DFT results

HSE06 on r2SCAN geometries run on GaAs (F-43m), interstitial H at the As core of the Lomer edge dislocation, Burgers vector 1/2⟨110⟩, line along ⟨110⟩, glide plane (001), core structure: 5/7 ring, one defect per 16.0 Å of line (remark: the same calculation in r2SCAN missed its lab check in Si; may be much too strong, as the cell's other dislocations add to the shear; includes the potential of a charged line, which depends on the cell; the crystal between the cell's cores is strongly sheared) finished: Eb to the dislocation (Eb > 0 attractive), EF − E_VBM = 0.28 eV = 0.39 eV, Eb to the dislocation (Eb > 0 attractive), EF − E_VBM = 0.69 eV = 0.96 eV